At the DD-RSH-CAM level, substitutional Bi on the Mn site (BiMn) in Cs2MnCl4 (cesium manganese chloride) (C2/m, no. 12) (substituted fraction x = 1/4) (remark: doubtful) shows a calculated largest spacing between adjacent energy levels near the Fermi level of 2.611 eV.